First-principles data

At the dielectric-dependent range-separated hybrid r²SCAN level, freestanding monolayer 2H-MoS$_{2}$ with CH at the S site (remark: a charge is only barely stable) shows a thermodynamically stable charge state with the Fermi level at mid-gap of -1 e, a largest stable q (signed) of 1 e and a q$_{min}$ (stable charge states) of -1 e.
According to HSE06, Se on W's site in free-standing monolayer WSe2 (2H) under 2% biaxial tension has a thermodynamically stable charge state with the Fermi level at mid-gap of 0.00 e, a largest stable q (signed) of 1 e and a q$_{min}$ (stable charge states) of -1 e.